DFT-PBEsol predicts that cubic Ag3 Nb1 S4 (P-43m, no. 215) has a hole mass (harmonic mean over directions) of 0.708 m_e, a shear modulus (Hill average) of 14.64 GPa, a Young's modulus (Hill average) of 37.74 GPa, an elastic constant C11 of 66.32 GPa and an elastic constant C12 of 11.54 GPa.
rev-vdW-DF2 predicts that hexagonal B1 N1 (P-6m2, no. 187) (biaxially strained by +4.5% in the (0001) plane, cell otherwise fixed) (remark: doubtful) has a hole mass (harmonic mean over directions) of 0.995 m_e.
PBE+D3(BJ) predicts that monoclinic Hf1 Pt1 S4 (P2/m, no. 10) has a hole mass (harmonic mean over directions) of 0.573 m_e.
DFT-PBEsol predicts that tetragonal Ca2 O6 Pb1 Zr1 (P4/mmm, no. 123) (remark: doubtful) has a hole mass (harmonic mean over directions) of 1.232 m_e.
AM05 predicts that SrMg2N2 (P4mm) (-1.5% uniaxial strain along [100], other dimensions held) has a hole mass (harmonic mean over directions) of 1.104 m_e, an energy relative to the unstrained cell of 2.048 meV/atom and a uniaxial stress, positive in tension of -2.763 GPa.
DFT-PBEsol predicts that WMoO6 (P4212) (remark: doubtful) has a hole mass (harmonic mean over directions) of 1.792 m_e.
DFT (LDA) predicts that 1T-HfS2 (P-3m1) (+3% biaxial strain in the (0001) plane) has a hole mass (harmonic mean over directions) of 0.645 m_e, an energy relative to the unstrained cell of 18.67 meV/atom and a mean in-plane stress, positive in tension of 4.740 GPa.
GLLB-SC predicts that KScHf2O6 (Amm2) (at 5 GPa) has a hole mass (harmonic mean over directions) of 2.029 m_e.